Calculated properties

We ran RPA@PBEsol//r2SCAN+rVV10 on fluorinated m-HfO$_{2}$(-111) (18.3 F/nm²) with adsorbed CH$_{4}$ (coverage 0.76 per nm², intact) (remark: not checked against measurements; the surface is metastable, as it has a lower form) and found that its adsorbate binding energy E$_{b}$ (more negative = stronger binding) is -0.12 eV.